[RPBE//r2SCAN+rVV10] otherwise H-covered Si(001)-2×1 with rebonded SB steps, reaction Si2H6(g) → SiH3* + SiH3* (dissociative adsorption) at two neighbouring rebonded atoms at a step's foot (bare Si and bare Si), 4.73 nm² cell (remark: not checked against measurements): E_ads of the unreacted molecule (negative = bound) = 0.21 eV, reaction energy with the separated reactants as the zero of energy, to the product = -2.12 eV
[rev-vdW-DF2//r2SCAN+rVV10] β-Si3N4(0001) with 6.0 NH2 and 6.0 NH per nm², etch step (*N)2(*NH)SiF + H2O(g) → (*N)2SiF(OH)···*NH2 (H2O adding across the Si-N back bond (to *NH)), 1.50 nm² cell (remark: not checked against measurements): adsorption energy E_ads prior to reaction, with negative values for exothermic adsorption = -0.40 eV, reaction energy with the separated reactants as the zero of energy = 0.61 eV
[RPBE//r2SCAN+rVV10] wurtzite ZnO(0001) with a bridging hydroxyl coverage of 5.6 OH/nm², reaction O-ZnEt* + N2O → O-Zn(OEt)* + N2 (oxidant's insertion; following O-H* + ZnEt2 → O-ZnEt* + C2H6; the grafted Zn is bonded to one O and one OH of the surface), slab model with a 1.08 nm² lateral cell (remark: not checked against measurements; the polar slab has an unscreened field): E_ads of the unreacted molecule (negative = bound) = 0.30 eV, reaction energy with both reactants and products at infinite separation = -2.28 eV, ΔE_rxn from the separated reactants to the adsorbed products, prior to desorption = -2.12 eV, desorption energy of the gas-phase product = -0.16 eV
[HSE06-D3(BJ)//r2SCAN+rVV10] α-cristobalite SiO₂(101) with 4.9 single Si-OH groups per nm², reaction O-HfCl3* + H2O2 → O-HfCl2(OOH)* + HCl (co-reactant's ligand exchange; following O-H* + HfCl4 → O-HfCl3* + HCl; the grafted Hf is bonded to one O and one OH of the surface), slab model with a 1.63 nm² lateral cell (remark: not checked against measurements): E_ads of the unreacted molecule (negative = bound) = -0.85 eV, reaction energy with both reactants and products at infinite separation = 0.16 eV, best-site reaction energy including product desorption, from separated reactants to separated products (best of the sites found) = 0.10 eV, ΔE_rxn from the separated reactants to the adsorbed products, prior to desorption = -0.05 eV, desorption energy of the gas-phase product = 0.21 eV